First-principles data

At the PBEsol level, the (0 0 1) surface plane of Zn$_3$In in Cmcm (film thickness 8.4 Å) shows a surface energy of 0.75 J/m2.
At the PBEsol level, Sn$_2$Ge$_2$Si$_9$C in Cm shows a volume of 20.1 Å³/atom.
At the PBEsol level, the (0 0 1) surface plane of HfTaSi in I4/mmm (film thickness 21.7 Å) shows a calculated band gap of 0.00 eV.
At the r2SCAN level, a vanadium-on-Ti substitution (next to 8 Ir and 4 Ti) in Ti$_5$MnIr$_6$ in P2/m (1-in-10 replacement) (remark: not the ground state) shows a density of states within about 0.4 eV of the Fermi level of 0.530 states/eV per atom, a spin polarisation near the Fermi level of -0.57 %, a net spin moment of the cell of 10.33 μB and a largest spin moment on one atom of 3.976 μB.
According to MACE-MPA-0 (machine-learned potential), Ta$_4$Rh$_5$In in P4/mmm has a lowest optical phonon at the zone centre (negative if imaginary) of 36.24 cm⁻¹.
According to LDA, the (0 0 1) surface plane of Ta$_3$Au$_2$ in I4/mmm (film thickness 7.6 Å) has a calculated band gap of 0.00 eV.
According to HSE06, the (100) surface of CoPdSi in P4/nmm (7.0 Å film) has a work function of 4.78 eV.
At the PBEsol level, a N-on-O substitution (NO) (site 2 of 2) in LuH$_2$O$_2$Cl in Pnma (N doping level: 6.25%) shows a net spin moment of the cell of 1 μB.
At the r2SCAN+D4 level, the (1 1 0) surface plane of lithium oxide in P4$_2$/mnm (film thickness 9.1 Å) shows an ionization energy of 3.32 eV.
At the r2SCAN level, a Br-on-S substitution (BrS) in ordered HgS$_{0.5}$Te$_{0.5}$ in I$\bar{4}$2d (1-in-8 replacement) shows a substitution energy of -0.20 eV.
At the HSE06 level, the (1 0 0) surface plane of FePt$_4$Pd$_4$ in I4/mmm (film thickness 8.2 Å) shows a net magnetic moment of 0.81 μB/atom.
According to HSE06+D3(BJ), TaMoS$_4$ in Pmma has a bulk modulus of 70 GPa.
According to SG4, a (110) film of CdSiSb2 (about 9 Å thick (on the ordered crystal's own axes), with As for the outermost Sb) has an ionization energy of 4.74 eV.
In experiments on Zn3P2 (P42/nmc), the band gap is 1.5 eV (300 K, direct). According to r2SCAN+SOC, tetragonal zinc phosphide has a calculated widest gap near the Fermi level of 0.674 eV and a calculated gap between filled and empty levels of 0.674 eV.
At the SOGGA level, the (100) surface of Li2MgTiO4 in I-4m2 (10.1 Å film) shows an ionization energy of 5.53 eV.
At the AM05 level, YRhSb in F$\bar{4}$3m shows a density of states within about 0.2 eV of the Fermi level of 1.049 states/eV per atom and a mean Fermi velocity of 3.263 10⁵ m/s.